First-principles data

compound; symmetry; case; method; remark; result
Mn3Fe2Si3; P63/mcm, no. 193; -; r²SCAN, at 300 K with vibrations; -; r2SCAN volume at 300 K including vibrational effects 12.33 Å³ per atom
Sr2SnSe4; Ama2, no. 40; (010) face; r²SCAN+rVV10; -; surface energy per unit area 0.52 J m⁻²
Ba2YCu2CoO7; Pmmm, no. 47; (013) face; DFT (r2SCAN); -; electron work function 4.39 eV
AlGeO3; P-31m, no. 162; gap: HSE06, wavelength: 193, thickness: 500; r²SCAN with independent particles and HSE06's gap, at long wavelengths; -; "static refractive index in the independent-particle approximation 1.78; Δn(ω→0) in the IPA 0.042"
AgCu2AsTe4; I-4; temperature: 300; DFT (r2SCAN); "without scattering by electrons; metallic, and in good metals electrons carry most of the heat; the lattice part leaves out scattering by electrons, so may be too high"; "κL along the highest-κ direction at 300 K (r2SCAN, BTE) 2.43 W/m-K; Tr(κL)/3 of the isotopically pure material at 300 K (BTE, r2SCAN functional) 2.30 W/m-K; κL along a at 300 K (BTE, r2SCAN) 2.43 W/m-K; component of the lattice thermal conductivity tensor along b at 300 K (DFT-r2SCAN, BTE) 2.43 W/m-K; lattice thermal conductivity κL in the c direction at 300 K from the phonon BTE with the r2SCAN functional 2.01 W/m-K"
Ta3Sn; Pm-3n, no. 223; -; r²SCAN, from the Fermi surface; -; mean plasma frequency 3.92 eV
CaMnC; P4/nmm; -; DFT (r2SCAN); -; "shear modulus G 44 GPa; Young modulus 109 GPa"
BaAl2Sb2O7; R32; -; Boltzmann equation in r²SCAN; -; "coherence fraction κC/(κP + κC) at 300 K from r2SCAN BTE calculations 6.20 %; lattice thermal conductivity anisotropy ratio κ_max/κ_min at 300 K (BTE, r2SCAN) 1.52; lowest directional κL at 300 K (r2SCAN, phonon BTE) 2.09 W/m-K; mean relative phonon linewidth at 300 K (r2SCAN) 2.1 %; κl,avg (300 K, phonon BTE, r2SCAN) 2.82 W/m-K"